DFT results

a-InGaZnO₄ model prepared by cooling at 3 K/ps, Zn atom (bonded to 3 O; to 4 O without the defect; 1.73 Å from the defect) at an O vacancy (charge 0; the missing O was bonded to 1 In, 1 Ga and 2 Zn; nearest metals Ga at 1.7 Å, Zn at 1.7 Å, In at 2.6 Å, Zn at 2.8 Å and Ga at 3.7 Å) | DFT-r2SCAN (remark: such values missed their lab check; a learned potential made the glass) | ⁶⁷Zn NQCC (C_Q) 17.3 MHz | EFG asymmetry parameter η 0.32